DFT results

| Crystal | Symmetry | Case | Theory | Remark | Surface energy [J m-2] |
|---|---|---|---|---|---|
| trigonal Zr3C2N (10-10) surface | P-3m1, No. 164 | slab thickness = 8.5 Å | r²SCAN | - | 3.81 |
| rhombohedral Li3CuCl4 (11-20) surface | R3m, No. 160 | slab thickness = 5.7 Å | r²SCAN | - | 0.22 |
| tetragonal Hf3MoRu2 (110) surface | P4/mmm, No. 123 | slab thickness = 4.5 Å | r2SCAN+SOC | doubtful: it includes the strain energy of another functional's geometry | 2.27 |
| TiAgAl2 | I-4m2 | (100) surface, 9.7 Å film | MACE-MPA-0 (machine-learned potential) | - | 1.50 |
| Mg5Y | R32 | (10-10) surface, 4.8 Å film | GGA-PBEsol | - | 0.80 |
| antifluorite Li2S (110) surface | - | slab thickness = 10.1 Å | GGA-PBEsol | - | 0.58 |
| NbVCo2 | P4/mmm | (110) surface, 7.8 Å film | GGA-PBEsol | - | 2.51 |
| orthorhombic KGaH2 (001) surface | Cmcm, No. 63 | slab thickness = 9.0 Å | HISS | doubtful: it includes the strain energy of another functional's geometry | 0.60 |